DFT results

compound; space group; case; theory; remark; result
WH2 adsorbed on the W(110) surface; -; -; optB88-vdW//rev-vdW-DF2; the same calculation in rev-vdW-DF2 missed its lab check; formation energy (against W(s) and H2(g)) -0.19 eV
gaseous IrHF2⁺; -; quartet, cation of: difluorohydridoiridium; ωB97X-D3(BJ); -; "harmonic wavenumber (mode 1 of 6 in ascending order) 159 cm-1; harmonic wavenumber (mode 2 of 6 in ascending order) 191 cm-1; harmonic wavenumber (mode 3 of 6 in ascending order) 684 cm-1; harmonic wavenumber (mode 4 of 6 in ascending order) 783 cm-1; harmonic wavenumber (mode 5 of 6 in ascending order) 797 cm-1; harmonic wavenumber (mode 6 of 6 in ascending order) 2390 cm-1"
(2×1) Si(100) with H on every dimer atom, one each; -; "etch step (*Ge)(*Si)(*SiH)SiH + H2O2(g) → (*Si)(*SiH)SiH(OH) + *Ge(OH) (H2O2 breaking the Si-Ge back bond; Ge in place of one of the site's Si neighbours), cell area 1.18 nm²"; rev-vdW-DF2//r²SCAN+rVV10; not checked against measurements; "adsorption energy before reaction (negative if bound) -0.27 eV; reaction energy (from the separated reactants to the product) -3.40 eV"
the reaction CHCHCHCHC* → CHCHCH* + CHC* on Si-terminated PtSi(011) (axes b < a < c); -; -; harmonic transition-state theory on optB88-vdW//rev-vdW-DF2; the same calculation in rev-vdW-DF2 missed its lab check on barriers; log10 of the backward rate constant in s⁻¹ (300 °C, per site at unit coverages) 2.1
ferroelectric LiNbO3; R3c; interstitial Al; r²SCAN with HSE06 band edges; "a lower state may be missing; the guest may have taken a host atom's site; a further charge may be stable"; highest stable charge 3 e
a-HfO2 (6.7 OH/nm²); -; "reaction MoO2Cl2 → MoO2Cl* + Cl* at a full inhibitor layer of butanethiol (bound by BuSH + OH* → C4H9S* + H2O; 3.3 per nm²), supercell area of 1.19 nm²"; HSE06-D3(BJ)//r²SCAN+rVV10; "not checked against measurements; one patch of a glass that a learned potential made"; reaction energy (from the separated reactants to the adsorbed products) -0.89 eV
otherwise H-saturated Si(001)(2×1); -; "reaction SiH3* → SiH* + H2(g) (elimination from an adsorbed fragment; the group's H leaves with one of its own H atoms) at the two atoms of one dimer (Ge-SiH3 and Ge-H), surface supercell of 2.36 nm²"; ωB97M-V//r²SCAN+rVV10; not checked against measurements; activation barrier 2.28 eV
gas-phase dissociative ionization e⁻ + Nb(vinyl)F4 → NbF4 + C2H3⁺ + 2 e⁻; -; -; r²SCAN-D4//ωB97X-D3(BJ); not checked against measurements; thermochemical threshold energy at 0 K 11.47 eV
intermetallic CuAl2; I4/mcm, no. 140; V_Al–O complex; r²SCAN+rVV10 on rescaled r²SCAN geometries; not checked against measurements; "log10 of the vacancies per host atom needed to trap half of the O (100 °C) -4.4; log10 of the vacancies per host atom needed to trap half of the O (400 °C) -2.8; log10 of the vacancies per host atom needed to trap half of the O (800 °C) -2.0"
gas-phase dissociative ionization e⁻ + Ru(CO)3(NMe3) → Ru(CO)2(NMe3) + CO⁺ + 2 e⁻; -; -; B2GP-PLYP-D3(BJ)//ωB97X-D3(BJ); not checked against measurements; thermochemical threshold energy at 0 K 15.77 eV
cubic Y2O3; Ia-3, no. 206; Ti substituting for Y, lattice site of multiplicity 8 and Wyckoff letter a, bonded to 6 O, bond lengths averaging 2.28 Å; r2SCAN; "this charge state isn't settled; may be far off, from a poor partition"; Bader charge of the Ti atom (defect charge -2) 2.00 e
bare Cu(111); -; N atom (bonded to C and N, and to Cu of the surface) of intact adsorbed 1,2,4-triazole, coverage 1.14 per nm²; PBEsol ΔSCF on r²SCAN+rVV10 geometries; its lab check passed, but had no case like this; core-level N 1s binding energy (from the Fermi level, calibrated to one measured line) 400.33 eV